Simulation summary

titanium molybdenum selenide (TiMoSe4) (P-6m2), with the lattice vectors of WMoSe4 by PBE+D3(BJ) -> mean density of states in a window of roughly ±0.2 eV centred on EF 0.253 states/eV per atom
RuIrSi4 (R-3m) by PW91 -> mean density of states in a window of roughly ±0.2 eV centred on EF 0.405 states/eV per atom
CoZnTe2 (P-3m1), -1.5% uniaxial strain along [11-20] by DFT (PBEsol) -> mean density of states in a window of roughly ±0.2 eV centred on EF 0.694 states/eV per atom, Fermi-surface average of vF 4.389 10⁵ m/s, energy relative to the unstrained structure 1.136 meV/atom, uniaxial normal stress (compression negative) -1.118 GPa
rock-salt YSe (Fm-3m), -3% biaxial strain in the (001) plane, other dimensions held by DFT (PBEsol) -> mean density of states in a window of roughly ±0.2 eV centred on EF 0.449 states/eV per atom, Fermi-surface average of vF 8.964 10⁵ m/s, energy relative to the unstrained structure 35.82 meV/atom, half-trace of the in-plane stress tensor (compression negative) -8.867 GPa
Ga2AsBi (P-4m2), with the lattice vectors of In2AsBi by PBEsol+D3(BJ) -> mean density of states in a window of roughly ±0.2 eV centred on EF 0.494 states/eV per atom, Fermi-surface average of vF 8.074 10⁵ m/s
intermetallic Ag2Cu3NiSn2 (Pm), -3% uniaxial deformation along [010] by DFT (PBE) -> mean density of states in a window of roughly ±0.2 eV centred on EF 0.399 states/eV per atom, energy relative to the unstrained structure 3.166 meV/atom, uniaxial normal stress (compression negative) -2.198 GPa
ZnSiN2 (P-6m2) by PBE+D3(BJ) -> mean density of states in a window of roughly ±0.2 eV centred on EF 0.385 states/eV per atom
niobium selenide (NbSe2), nanosheet by DFT (PBEsol) -> mean density of states in a window of roughly ±0.2 eV centred on EF 0.887 states/eV per atom, mean in-plane stiffness (2D Young's modulus) 83.10 N/m